Simulation summary

MgSn₅O₆ (Cm) | PBE+D3(BJ) | electron effective mass 0.32 m_e
In₃Al₂GaSe₆, two-dimensional crystal | PBEsol | electron effective mass 0.19 m_e
Pb₄SSe₂Te (C2/m) | PBEsol (remark: doubtful) | electron effective mass 0.11 m_e
InBr₃ (indium tribromide) (C2/m), two-dimensional crystal, 2 layers | r²SCAN+D3(BJ) | electron effective mass 0.53 m_e
Ga4Al2P3Sb2As (Cm) | PBE | electron effective mass 0.07 m_e
Zr₂SnGeO₈ (I4̄2m) | PBE | electron effective mass 0.41 m_e
ZnGeHfSnO₆ (R3) | PBEsol | electron effective mass 0.60 m_e
WMoSe₄ (Pmma) | GLLB-SC (remark: doubtful) | electron effective mass 0.66 m_e
CaTe₂ (Pa3̄) | GLLB-SC | electron effective mass 1.03 m_e
Hf3S5Se (R3), sheet, 3 layers | PBEsol | electron effective mass 0.43 m_e
SnSb₂Te₄ (R3̄m), two-dimensional crystal, 1 layer | TPSS | electron effective mass 0.10 m_e
Cs3KTl4O4 (P1) | PBEsol | electron effective mass 0.41 m_e
Bi2Te2S (R3m), sheet, 2 layers | PBEsol | electron effective mass 0.11 m_e
MgCdZn6O8 (Cm) | PBE | electron effective mass 0.16 m_e
Sr₂ZrPbO₆ (P4/mbm) | PBE | electron effective mass 0.33 m_e
BiPTa₂O₄S₄ (Cm), two-dimensional crystal, 2 layers | PBE+D3(BJ) | electron effective mass 0.66 m_e